Simulation summary

formula; system; functional; remark; result
reconstructed hydroxylated tetragonal SrTiO3(001), SrO-terminated, with OH bridging two Sr and lattice OH, after replacing 3.3 OH per nm² by F; reaction OH(surface) + HF(g) → F(surface) + H2O(g), in-plane supercell area: 1.21 nm2; RPA@PBEsol//r2SCAN+rVV10; not checked against measurements; ΔE_r averaged over coverage from 0 to this value -0.75 eV
GaN(10-10), with one NH2 on each top Ga and one H on each top N, after replacing 1.0 NH2 per nm² by Cl; reaction NH2(surface) + HCl(g) → Cl(surface) + NH3(g), 0.99 nm² cell; r2SCAN+rVV10; not checked against measurements; ΔE_r averaged over coverage from 0 to this value -1.15 eV
initially bare Cu2O(111), after replacing 7.3 O per nm² by 2 Cl each; reaction O(surface) + 2 HCl(g) → 2 Cl(surface) + H2O(g), in-plane supercell area: 1.24 nm2; r2SCAN+rVV10; "not checked against measurements; a rebuilt layer, which a real surface needn't reach"; "ΔE_r averaged over coverage from 0 to this value -1.96 eV; coverage-averaged reaction energy, 4.8 nm⁻² → this coverage -1.22 eV"
initially bare 4H-SiC(11-20), after adsorbing 29.8 F per nm²; reaction 1/2 F2(g) → F(surface), 1.07 nm² cell; RPBE//r2SCAN+rVV10; "r2SCAN+rVV10 missed its lab check on metals; a rebuilt layer, which a real surface needn't reach"; "ΔE_r averaged over coverage from 0 to this value -3.50 eV; coverage-averaged reaction energy, 22.4 nm⁻² → this coverage -2.96 eV"
HCl-adsorbed GaAs(110) (surface density 2.2 HCl nm⁻², no preadsorbed species); reaction HCl(g) → HCl(surface, split or whole), in-plane supercell area: 1.35 nm2; rev-vdW-DF2//r2SCAN+rVV10; r2SCAN+rVV10 missed its lab check on metals; "ΔE_r averaged over coverage from 0 to this value -1.20 eV; coverage-averaged reaction energy, 0.7 nm⁻² → this coverage -1.24 eV"
Ge(110)–H (one H per surface Ge) after uptake of 17.7 O per nm²; reaction H2O(g) → O(surface) + H2(g), in-plane supercell area: 1.36 nm2; rev-vdW-DF2//r2SCAN+rVV10; "r2SCAN+rVV10 missed its lab check on metals; a rebuilt layer, which a real surface needn't reach"; ΔE_r averaged over coverage from 0 to this value -0.20 eV
hydroxylated monoclinic ZrO2(001), with 7.5 bridging OH per nm², after replacing 0.9 OH per nm² by Br; reaction OH(surface) + HBr(g) → Br(surface) + H2O(g), 1.07 nm² cell; rev-vdW-DF2//r2SCAN+rVV10; not checked against measurements; ΔE_r averaged over coverage from 0 to this value 0.05 eV
NH2/NH-terminated β-Si3N4(10-10) (4.5/4.5 per nm²) after swapping 4.5 NH2 per nm² for Br; reaction NH2(surface) + 1/2 Br2(g) → Br(surface) + 1/2 N2(g) + H2(g), in-plane supercell area: 1.32 nm2; r2SCAN+rVV10; not checked against measurements; ΔE_r averaged over coverage from 0 to this value 0.47 eV